DFT results

According to r²SCAN+rVV10, Ag3SbO3 (space group C2/m, monoclinic) has a theoretical density of 7.79 g/cm³, an energy above the lowest-energy combination of other phases of 21 meV per atom, an atomization energy per atom of 3.81 eV/atom and a total density of states (TDOS) at EF of 0.08 per eV per atom. At the r2SCAN level, K2Zn3Po4 (space group Ibam, orthorhombic) (spin polarization neglected) shows a theoretical density of 5.97 g/cm³ and an atomization energy per atom of 2.26 eV/atom.